Calculated properties

formula, case, functional, remark, reaction enthalpy at 298 K [eV]
the reaction Ti(CH3)2Cp2(g) + 2 SiH4(g) → TiSi2(s) + 4 C2H2(g) + 4 CH4(g), -, CCSD(T) with measured sublimation enthalpies and rev-vdW-DF2's formation energy of the solid, -, 3.70
the reaction Co(Me-amd)2(g) + 8 H2O(g) → Co(s) + 4 CO2(g) + 4 HCN(g) + 15 H2(g), "Me-amd: N,N'-dimethylacetamidinate", ωB97M(2) with measured sublimation enthalpies, the same calculation in ωB97M-V missed its lab check, 7.92
reaction 2 Ni(PF3)4(g) + 27 Al(CH3)3(g) + 57/2 H2(g) → Ni2Al3(s) + 24 Al(CH3)2F(g) + 33 CH4(g) + 8 PH3(g), -, CCSD(T) with measured sublimation enthalpies and rev-vdW-DF2's formation energy of the solid, -, -43.27
the reaction Ni(acac)2(g) + CH3CH(CH3)OH(g) → Ni(s) + 2 Hacac(g) + CH3C(CH3)O(g), "Hacac: acetylacetone (enol), acac: acetylacetonate", ωB97M-V with measured sublimation enthalpies, this method missed its lab check, -0.02
the reaction ScCl3(g) + 7 SiHCl3(g) → ScSi(s) + 6 SiCl4(g) + 7/2 H2(g), -, ωB97M-V with measured sublimation enthalpies and rev-vdW-DF2's formation energy of the solid, this method missed its lab check, 0.04
reaction Pt(acac)2(g) + 6 NH3(g) → Pt(s) + 6 HCN(g) + 4 CO(g) + 13 H2(g), acac: acetylacetonate, CCSD(T) with measured sublimation enthalpies, -, 12.55
the reaction 3 MoO2Br2(g) + 2 Si2H6(g) → Mo(s) + 2 MoOBr3(g) + 4 SiO(g) + 6 H2(g), -, ωB97M-V with measured sublimation enthalpies, this method missed its lab check, 2.78
reaction IrCp(CO)2(g) → Ir(s) + 5/2 C2H2(g) + 2 CO(g), -, ωB97M-V with measured sublimation enthalpies, this method missed its lab check, 5.47
reaction TaCp(CO)4(g) + 2 SiH3N(CH3)2(g) → TaSi2(s) + 2 CH3NCH2(g) + 5/2 C2H4(g) + 4 CO(g) + 3/2 H2(g), -, ωB97M(2) with measured sublimation enthalpies and rev-vdW-DF2's formation energy of the solid, the same calculation in ωB97M-V missed its lab check, 4.01
reaction Co(iPr-amd)2(g) + SiH3N(CH3)2(g) → CoSi(s) + CH3NCH2(g) + 4 CH3CCH(g) + 2 CH3CN(g) + 8 H2(g) + N2(g), "iPr-amd: N,N'-diisopropylacetamidinate", ωB97M-V with measured sublimation enthalpies and rev-vdW-DF2's formation energy of the solid, this method missed its lab check, 11.15
the reaction Al(C2H5)3(g) + 12 Ti(CH3)Cl3(g) → Ti3Al(s) + 9 TiCl4(g) + 9 C2H2(g) + 33/2 H2(g), -, CCSD(T) with measured sublimation enthalpies and rev-vdW-DF2's formation energy of the solid, -, 23.58
reaction 4 TiCpCl3(g) + SiHCl3(g) + H2(g) → TiSi(s) + 3 TiCl4(g) + 10 C2H2(g) + 3 HCl(g), -, ωB97M-V with measured sublimation enthalpies and rev-vdW-DF2's formation energy of the solid, this method missed its lab check, 24.55
reaction Cu(hfac)(cod)(g) + 3 Al(CH3CH(CH2)CH3)3(g) → CuAl2(s) + Al(CH3CH(CH2)CH3)2(hfac)(g) + cod(g) + 7/2 CH3CH(CH3)CH3(g) + 7/2 CH3C(CH2)CH3(g), "cod: 1,5-cyclooctadiene, hfac: hexafluoroacetylacetonate", ωB97M-V with measured sublimation enthalpies and rev-vdW-DF2's formation energy of the solid, this method missed its lab check, -2.12
reaction Ru(hfac)2(CO)2(g) + SiH(CH3)3(g) → Ru(s) + SiH3OC(CF3)(CHC(CF3)(O))(g) + Hhfac(g) + 3/2 C2H4(g) + 2 CO(g), "Hhfac: hexafluoroacetylacetone (enol), hfac: hexafluoroacetylacetonate", ωB97M(2) with measured sublimation enthalpies, the same calculation in ωB97M-V missed its lab check, 4.06
reaction 3 MoBr4(g) + 5 SiH3CH3(g) → Mo3Si(s) + 4 SiHBr3(g) + 11/2 H2(g) + 5 CH3(g), -, CCSD(T) with measured sublimation enthalpies and rev-vdW-DF2's formation energy of the solid, -, -0.64
reaction Rh(MeCp)(chd)(g) + 6 NH3(g) → Rh(s) + C6H6(g) + 6 HCN(g) + 21/2 H2(g), "chd: 1,3-cyclohexadiene", ωB97M(2) with measured sublimation enthalpies, the same calculation in ωB97M-V missed its lab check, 10.40
reaction WH2Cp2(g) + 4 H2(g) → W(s) + 5 C2H4(g), -, CCSD(T) with measured sublimation enthalpies, -, -0.16
the reaction MoO2Cl2(g) + Si2Cl6(g) + 6 H2(g) → MoSi2(s) + 8 HCl(g) + 2 H2O(g), -, ωB97M-V with measured sublimation enthalpies and rev-vdW-DF2's formation energy of the solid, this method missed its lab check, 1.75
the reaction Ni(CO)4(g) + 2 SiH3N(CH3)2(g) → NiSi2(s) + 2 HN(CH3)2(g) + 4 CO(g) + 2 H2(g), -, ωB97M-V with measured sublimation enthalpies and rev-vdW-DF2's formation energy of the solid, this method missed its lab check, 0.09
deposition of solid NbSi₂ by Nb(CH₃O)₅(g) + 2 SiCl₄(g) + 3/2 H₂(g) → NbSi₂(s) + 5 HCHO(g) + 8 HCl(g), -, ωB97M-V with measured sublimation enthalpies and rev-vdW-DF2's formation energy of the solid, this method missed its lab check, 11.98
reaction 1/2 [Cu(Me-amd)]2(g) + 2 [AlH(CH3)2]2(g) → CuAl(s) + Al(Me-amd)(CH3)2(g) + 2 Al(CH3)3(g) + 2 H2(g), "Me-amd: N,N'-dimethylacetamidinate", ωB97M-V with measured sublimation enthalpies and rev-vdW-DF2's formation energy of the solid, this method missed its lab check, -1.24
reaction Co(acac)3(g) + 2/3 Si3H8(g) → CoSi2(s) + 3 CH3CCH(g) + 6 CO(g) + 43/6 H2(g), acac: acetylacetonate, ωB97M(2) with measured sublimation enthalpies and rev-vdW-DF2's formation energy of the solid, the same calculation in ωB97M-V missed its lab check, 9.77
the reaction Cu(hfac)(vtms)(g) + 1/2 CH3CH(CH3)OH(g) → Cu(s) + Hhfac(g) + vtms(g) + 1/2 CH3C(CH3)O(g), "Hhfac: hexafluoroacetylacetone (enol), hfac: hexafluoroacetylacetonate, vtms: vinyltrimethylsilane, SiC5H12", CCSD(T) with measured sublimation enthalpies, -, 0.73
the reaction 5 Mo((CH3)3CN)2(N(CH3)2)2(g) + 3 SiH3CH3(g) → Mo5Si3(s) + 10 CH3C(CH2)CH3(g) + 3 CH3NCH2(g) + 17 HCN(g) + 28 H2(g), -, ωB97M-V with measured sublimation enthalpies and rev-vdW-DF2's formation energy of the solid, this method missed its lab check, 25.32